Q: What does DFT-PBEsol give for Os2BaB2 in I4/mmm, no. 139?
A: The magnetic moment is 0.00 Bohr magnetons per atom.

Task: estimate the DFT-PBEsol result for Ti3CSb in Cmcm.
Answer: magnetic moment 0.00 Bohr magnetons per atom

Task: estimate the DFT-r2SCAN result for Tl3AsO4 in P63.
Answer: magnetic moment 0.00 Bohr magnetons per atom

Q: What does DFT-r2SCAN give for AlSr3HO4 in I4/mcm, no. 140?
A: The magnetic moment is 0.00 Bohr magnetons per atom.

Q: What does DFT-PBE give for AlZr2Hf in P4/mmm, no. 123?
A: The magnetic moment is 0.00 Bohr magnetons per atom.

Q: What does DFT-r2SCAN give for PbLuCuSe2S in Cmcm?
A: The magnetic moment is 0.00 Bohr magnetons per atom.

Q: What does DFT-r2SCAN give for Li2Pd5Pb in P4/mmm?
A: The magnetic moment is 0.00 Bohr magnetons per atom.

Task: estimate the DFT-r2SCAN result for Mn2CaN2 in P-3m1, no. 164.
Answer: magnetic moment 0.00 Bohr magnetons per atom

Task: estimate the vdW-DF-cx result for InHSe2 in Cmc21.
Answer: magnetic moment 0.00 Bohr magnetons per atom

Q: What does DFT-r2SCAN give for HgAu2O4 in I41/a?
A: The magnetic moment is 0.00 Bohr magnetons per atom.

Q: What does r2SCAN+rVV10 give for AuRaO2 in P4/mmm, no. 123?
A: The magnetic moment is 0.00 Bohr magnetons per atom.

Q: What does DFT-r2SCAN give for PtGeS in R3m, no. 160?
A: The magnetic moment is 0.00 Bohr magnetons per atom.